DFT results

Calculations on RbLiPdF$_6$ in P312 with PET-MAD-S 1.6 (machine-learned potential) yield a wavenumber of the lowest-lying optical phonon at the Brillouin zone centre (negative if imaginary) of 68.16 cm^-1.
With GGA-PBEsol, we obtain for the $\mathrm{Fe_{Cu}}$ defect in YZrCu$_4$Si$_4$ in P4/mmm (25% Fe substitution) a density of states within about 0.4 eV of the Fermi energy of 0.421 states/eV per atom, a spin polarisation of the electronic states near the Fermi level of -4.80 %, a net magnetic moment of the simulation cell (spin only) of 1.07 Bohr magnetons and a largest single-site spin moment (m$_{max}$) of 1.032 Bohr magnetons.